Simulation summary

bixbyite In2O3 (space group Ia-3), Zn on In's site, charge +1, spin 1, on the In site with 6 O at a mean 2.19 Å, about C2 symmetry, nucleus: In with 6 O at 2.15 to 2.26 Å, 2.26 Å from the atom with the most spin, mean of 2 alike by DFT-HSE06 (remark: a lower, rearranged state exists) => C_Q(¹¹⁵In) 170 MHz, quadrupolar asymmetry parameter η_Q 0.30, atomic spin population (Voronoi partitioning) -0.005 electrons, atomic s spin population ρ_s (PAW sphere) -0.003 electrons, site-projected net spin of p character (PAW sphere) -0.005 electrons, atomic d spin population ρ_d (PAW sphere) -0.001 electrons
monoclinic IGZO (space group P2/m, no. 10), gallium vacancy (V_Ga), Ga and Zn ordered in rows, charge -2, spin 1/2, about Cs symmetry, nucleus: In with 6 O at 2.10 to 2.25 Å, 3.49 Å from the atom with the most spin by r²SCAN on HSE06 geometries (remark: this charge is never the stable one; a lower, rearranged state exists; the state is in doubt) => C_Q(¹¹⁵In) 184 MHz, atomic spin population (Voronoi partitioning) -0.001 electrons